Simulation summary

[r²SCAN+rVV10] EtI adsorbed on Ru(0001), with a full layer of H in fcc hollows, undissociated, 0.99 molecules/nm² (remark: not checked against measurements): adsorption energy, defined as E(adsorbate/surface) − E(surface) − E(free adsorbate) = -0.46 eV
[RPBE-D3//r²SCAN+rVV10] atomic Cl adsorbed on fluorinated wurtzite ZnO(0001), with 5.6 bridging F per nm², adsorbate density 0.92 nm^-2 (remark: not checked against measurements; a self-trapped state could be lower; the gap nearly closes, so it's sensitive to the cell and method; the slab has an unscreened polarization field; a bond of the surface opens): adsorption energy, defined as E(adsorbate/surface) − E(surface) − E(free adsorbate) = -1.79 eV, adsorption energy referenced to half a gas-phase Cl2 molecule = -0.50 eV